DFT results

C4H10N2O4 [Pccn, No. 56], +1% (010) biaxial strain; HISS; calculated band-gap energy: 7.9 eV
SrNiPdSi [R3m]; SevenNet-l3i5 (machine-learned potential); min. optical phonon freq. at Γ (imag. as negative): 76.07 cm-1
Mg2CdGeSe4 [Cm, No. 8]; DFT-r2SCAN (remark: doubtful: it includes the strain energy of another functional's geometry); formation energy per atom: -0.9 eV/atom
Y2CoPdC [P4/mmm, No. 123], +2% (001) biaxial strain; SevenNet-0 (machine-learned potential); average volume per atom: 18 Å^3/atom
Ni2CoAuSe8 [C2/m]; DFT-PBEsol (remark: doubtful: it relaxed to a cell whose proportions differ from the given one's by over 8%); average volume per atom: 18 Å^3/atom
ZrTi5Sn2O [Cm]; SevenNet-0 (machine-learned potential) (remark: without LO-TO splitting); maximum zone-center phonon frequency (no LO-TO splitting): 368 cm-1
RbCuGe2 [P42/mmc, No. 131]; DFT-HSE06 (remark: doubtful: two programs disagree under PBEsol); average volume per atom: 47 Å^3/atom
Ge4Sn2S3Se3 [Cm, No. 8]; DFT-PBEsol; mean bond length between the Ge site and its 6 nearest neighbours: 2.785 Å
Cs4AuH3 [Fmmm, No. 69]; DFT-PBEsol; average volume per atom: 35 Å^3/atom
Ti5C3P2 [R-3m, No. 166]; DFT-PBEsol; formation energy per atom: -1.1 eV/atom
Ni3Ge [Fm-3m, No. 225]; DFT-PBEsol; density ρ: 9.373 g/cm^3; average nearest-neighbor distance ⟨d_NN⟩: 2.428 Å; lattice constant a: 5.607 Å; mean bond length between the Ni site and its 8 nearest neighbours: 2.428 Å
Zr2Mo2CrC5 [R3m, No. 160], ε_[0001] = +2%, uniaxial; DFT-r2SCAN; mean density of states in a window of roughly ±0.2 eV centred on E_F: 0.254 states/eV per atom; spin polarization ratio near the Fermi energy: 11.72 %; maximum site-projected spin moment: 2.268 μB; energy relative to the unstrained structure: 5.207 meV per atom; σ (uniaxial, tension positive): 7.516 GPa